Computed values

compound, space group, method, crystallographic density Dx [g cm⁻³], ΔE vs. competing phases [meV per atom], cohesive energy [eV per atom], DOS(EF) [per eV per atom]
Al15 Ta2 V3, I4/mmm, DFT (PBE), 5.01, 4, 4.49, 0.20